Zr5N6 [C2/m]
functional: GGA-PBEsol
D<sub>calc</sub>: 6.47 g/cm³
energy relative to the most stable decomposition products: 20 meV per atom
Fermi-level density of states: 0.25 per eV per atom

orthorhombic Al<sub>5</sub>Sb<sub>3</sub>Te<sub>3</sub> [Pmm2], (110) facet
functional: r2SCAN+rVV10
E<sub>surf</sub>: 0.69 J/m^2

PrMoN2 [Pnma]
functional: r2SCAN, harmonic
lowest zone-center optical phonon frequency from r2SCAN (imaginary modes shown as negative): 51 1/cm
frequency of the top phonon branch at Γ at the r2SCAN level, ignoring LO-TO splitting: 645 1/cm
lowest r2SCAN vibrational frequency among modes that double the unit cell (negative for an imaginary mode): 34 1/cm
softest unstable phonon frequency calculated with the r2SCAN functional (negative, or 0 if there is none): 0 1/cm
highest lattice vibrational frequency from the r2SCAN meta-GGA: 646 1/cm
r²SCAN mean phonon frequency: 328 1/cm

monoclinic GaMgAgSe<sub>3</sub> [Cm]
functional: r2SCAN+rVV10 with independent particles and HSE06's gap
variation of the optical absorption onset with polarisation: 0.71 eV
high-frequency dielectric constant ε<sub>∞</sub> in the independent-particle approximation: 6.08
photovoltaic efficiency limit for an absorber thickness of 500 nm: 26.1 %
optical absorption coefficient α at 589 nm: 4.01 per μm

tetragonal Ni<sub>3</sub>Fe<sub>4</sub> [I4/mmm]
functional: r²SCAN
largest local moment: 2.94 Bohr magnetons
μ<sub>0M</sub>: 1.96 T
absolute value of the spin polarization at E<sub>F</sub>: 56 %
E(lowest non-FM order) − E(FM): 33 meV per magnetic atom

trigonal BaAs<sub>2</sub>O<sub>6</sub> [P-31m]
functional: r²SCAN
computed energy band gap: 4.31 eV

Zr2Cu2Zn15 [R-3m]
functional: anisotropic Eliashberg theory in r2SCAN
superconducting transition temperature from anisotropic Eliashberg theory in r2SCAN, including any correction for spin-orbit coupling: 0.1 K

orthorhombic VMn<sub>2</sub>O<sub>5</sub> [Pnma]
functional: r²SCAN
mean atomic volume: 12.1 Å³/atom

hexagonal Co<sub>2</sub>Ge [P6<sub>3</sub>/mmc]
functional: r²SCAN
solar absorptivity of a planar surface: 44 %
visible light transmittance of a film 200 nm thick: 0.00 %
−ε<sub>1</sub>/ε<sub>2</sub> at 555 nm: 0.00
reflectance (555 nm): 50 %

orthorhombic ordered Ni<sub>2</sub>Sn<sub>0.5</sub>Ge<sub>0.5</sub>O<sub>4</sub> [Immm], temperature: 300
functional: r2SCAN+U
four-phonon scattering fraction for heat-carrying modes at room temperature from the Boltzmann transport equation with r2SCAN+U: 3.8 %
thermal-conductivity-weighted median phonon mean free path Λ<sub>50</sub> at room temperature (Boltzmann transport, r2SCAN with Hubbard U): 48.3 nm

rhombohedral SnInTe<sub>3</sub> [R-3], temperature: 900, bands: hse06, carriers: electrons, doping: 19
functional: r2SCAN's bands fitted to HSE06's (with spin-orbit coupling)
E<sub>CBM</sub> − E<sub>VBM</sub> of the bands used (HSE06+SOC): 0.66 eV

cubic Zn<sub>3</sub>Mo [Pm-3m]
functional: revTPSS
formation energy from the elements: -0.07 eV per atom

rhombohedral La<sub>3</sub>SrTe<sub>4</sub> [R-3m], (01-15) facet
functional: r2SCAN+rVV10
E<sub>surf</sub>: 0.70 J/m^2

tetragonal AgErTe<sub>2</sub> [P-42<sub>1</sub>m]
functional: r2SCAN+rVV10
mean atomic volume: 28.6 Å³/atom

hexagonal BiGaMg<sub>14</sub> [P-6m2]
functional: Meep, on r2SCAN
wire grid polarizer contrast ratio at 193 nm: -2.0 dB
transmission of the wire grid at 193 nm: 30 %

monoclinic Tl<sub>2</sub>TeI<sub>6</sub> [P2<sub>1</sub>/c]
functional: r2SCAN+rVV10
D<sub>calc</sub>: 5.98 g/cm³
energy relative to the most stable decomposition products: -31 meV per atom
E<sub>coh</sub>: 2.20 eV per atom

monoclinic NaAsS<sub>2</sub> [P2<sub>1</sub>/c]
functional: r2SCAN+rVV10
D<sub>calc</sub>: 2.98 g/cm³
energy relative to the most stable decomposition products: -44 meV per atom
E<sub>coh</sub>: 3.30 eV per atom
lab value: density 2.86 g/cm³ (monoclinic, directly measured density)

ilmenite-type ZnGeO<sub>3</sub> [R-3]
functional: HSE06
κ<sub>L</sub> along the highest-κ<sub>L</sub> direction (BTE, HSE06, 300 K): 10.17 W m⁻¹ K⁻¹

tetragonal PdNi<sub>2</sub>Tm<sub>5</sub> [I4/mcm]
functional: r²SCAN
mean atomic volume: 21.7 Å³/atom

Hf4In5Al [P4/m]
functional: r²SCAN
computed energy band gap: 0.00 eV

hexagonal Ni<sub>5</sub>Sc [P6/mmm]
functional: r²SCAN
modulus of rigidity: 86 GPa
Young's modulus: 222 GPa

orthorhombic Hg<sub>3</sub>Pd<sub>2</sub>Ba<sub>3</sub> [Cmcm]
functional: r²SCAN
formation energy from the elements: -0.62 eV per atom

Mg2Si2Sb3P [C2]
functional: HSE06
computed energy band gap: 1.39 eV

Sr3Rh2O7 [Ccce]
functional: r2SCAN, from the optical spectrum
Drude plasma frequency: 1.37 eV

orthorhombic Bi<sub>2</sub>SeS<sub>2</sub> [Pnma]
functional: r2SCAN+rVV10
D<sub>calc</sub>: 7.14 g/cm³
energy relative to the most stable decomposition products: 4 meV per atom
E<sub>coh</sub>: 3.23 eV per atom

Sr2YTaO6 [P21/c]
functional: r²SCAN
r2SCAN-BTE κ<sub>l</sub> ∥ a at room temperature: 3.08 W m⁻¹ K⁻¹
κ<sub>ph</sub>(300 K) parallel to b from the Peierls–Boltzmann equation at the r²SCAN level: 3.04 W m⁻¹ K⁻¹
c-axis κ<sub>lat</sub> at room temperature from first-principles Boltzmann transport (r²SCAN): 3.22 W m⁻¹ K⁻¹
mean free path above which phonons carry half of the heat at room temperature (Boltzmann transport, r²SCAN): 25.3 nm
direction-averaged phonon thermal conductivity of the isotopically pure crystal at room temperature from the Boltzmann transport equation with r2SCAN: 3.15 W m⁻¹ K⁻¹
r2SCAN BTE 4ph share of heat-carrying phonon scattering at room temperature: 10.1 %

MgBe2Se3 [Cmc21]
functional: r2SCAN+rVV10
net magnetic moment μ: 0.00 μB/atom

orthorhombic MnNiCuO<sub>4</sub> [Imma]
functional: r2SCAN+U
computed lowest direct bandgap: 0.92 eV

monoclinic NaMn<sub>3</sub>C<sub>4</sub>O<sub>12</sub> [C2]
functional: r2SCAN+U
net magnetic moment μ: 0.70 μB/atom

trigonal SiTe [P-3m1]
functional: optB86b-vdW
formation energy from the elements: 0.06 eV per atom

Cu2CdSiTe2S2 [Fmm2]
functional: r²SCAN
net magnetic moment μ: 0.00 μB/atom

monoclinic Ti<sub>2</sub>Sc<sub>2</sub>O<sub>7</sub> [C2/m]
functional: DD-RSH-CAM
computed smallest vertical gap relative to the band gap E<sub>g</sub>, both from DD-RSH-CAM: 0.11 eV